Q: What does HSE06 give for rhombohedral CaHgBr2 (No. 166) (remark: doubtful)?
A: The electron effective mass is 0.45 m0.

Q: What does PBEsol give for tetragonal Ta4GaB (No. 124)?
A: The B0 is 225 GPa.

Task: estimate the MS-PBEl result for tetragonal La2GaAl7 (No. 99).
Answer: DOS within ~0.4 eV of EF 0.453 states/eV per atom

Q: What does PBEsol give for neutral interstitial O (O_i) in trigonal Ta5NbAs3P3 (No. 156) (36-atom simulation cell, with respect to the elemental phases)?
A: The defect formation enthalpy ΔHf is -2.16 eV.

Task: estimate the r2SCAN+SOC result for a neutral vacancy on the Ga sublattice (VGa) in tetragonal Ti5IrGa2 (No. 139) (32 atoms/cell).
Answer: DOS within ~0.4 eV of EF 0.825 states/eV per atom

Q: What does HSE12 give for monoclinic InGa3AlP5 (010) (No. 8) (5.9 Å thick layer)?
A: The computed E_gap is 1.44 eV.

Task: estimate the HSE06 result for rhombohedral Sc2ZnAl3 (No. 166).
Answer: DOS within ~0.4 eV of EF 0.502 states/eV per atom

Task: estimate the PBEsol+DMFT result for tetragonal MnFe3Co3Pt (No. 99) (remark: not the ground state).
Answer: max. long-lived d moment (PM state) 3.222 μB and largest instantaneous d-shell moment m_inst 3.473 μB

Task: estimate the LAK result for a neutral W vacancy (next to 3 S and 3 Se) in a sheet of W2SnS4Se2 (27-atom cell) (remark: doubtful).
Answer: E_vac − E_VBM 5.59 eV

Q: What does r²SCAN give for F substituting for N (site 2 of 2) in Ta5CN4 (P-6m2) (1 in 16)?
A: The lattice parameter a is 2.960 Å, the c is 14.49 Å, the average distance from the dopant site to its 6 nearest neighbors is 2.315 Å and the relative change in volume per atom is 0.864 %.

Q: What does r2SCAN+D3(BJ) give for the (001) surface of CaPd2Sn (Pmmn) (10.6 Å film)?
A: The DOS within ~0.2 eV of EF is 0.365 states/eV per atom.

Task: estimate the r²SCAN result for orthorhombic Pd2Pt3Ni2 (No. 42) (remark: doubtful).
Answer: mean atomic volume 13.9 Å3/atom